First-principles data

greenockite (CdS), -2.25% uniaxial strain along [1-100]
functional: DFT-LDA
energy relative to the unstrained cell: 1.850 meV/atom
uniaxial stress, positive in tension: -1.056 GPa

ordered Zn0.5Cd0.5AlCl4 (P1)
functional: r2SCAN+D3(BJ)
lowest optical phonon at the zone centre (negative if imaginary): 35.02 cm⁻¹